amorphous SiO2 surface bearing 4.1 OH groups per nm², reaction O-H* + Mo(NMe2)4 → O-Mo(NMe2)3* + HNMe2 (Mo(NMe2)4 = tetrakis(dimethylamido)molybdenum), 1.45 nm² cell, gas at 10 Pa by transition-state theory on optB88-vdW//r2SCAN+rVV10 (remark: r2SCAN+rVV10 missed its lab check on sticking probabilities; a structure isn't fully relaxed; an upper limit; no saddle was found; one patch of a glass that a learned potential made; the slab has a lower form) -> common logarithm of the net per-site reaction rate in s⁻¹ at 150 °C, competition from other reactions ignored 4.2, common logarithm of the net per-site reaction rate in s⁻¹ at 250 °C, competition from other reactions ignored 4.1, common logarithm of the net per-site reaction rate in s⁻¹ at 350 °C, competition from other reactions ignored 4.1, common logarithm of the net per-site reaction rate in s⁻¹ at 450 °C, competition from other reactions ignored 4.1
amorphous Si3N4 with 4.3 NH2 and 4.3 NH per 100 Å² of surface, reaction [C2F3O2]* + Ru(EtCp)2 → EtCp* + [C2F3O2]Ru(EtCp) (Ru(EtCp)2 = bis(ethylcyclopentadienyl)ruthenium) at a full inhibitor layer of CF3COOH (bound by CF3COOH + NH2* → C2O2F3* + NH3; 3.4 per nm²), less one molecule per cell,, 1.16 nm² cell, gas at 10 Pa by transition-state theory on ωB97M-V//r2SCAN+rVV10 (remark: not checked against measurements; from a constrained structure, not a true saddle; its edge-sharing tetrahedra may be unusually reactive; one patch of a glass that a learned potential made; the final products' energy is unknown; the slab has a lower form; with estimated vibrations) -> common logarithm of the net per-site reaction rate in s⁻¹ at 150 °C, competition from other reactions ignored -50.9, common logarithm of the net per-site reaction rate in s⁻¹ at 250 °C, competition from other reactions ignored -41.4, common logarithm of the net per-site reaction rate in s⁻¹ at 350 °C, competition from other reactions ignored -35.0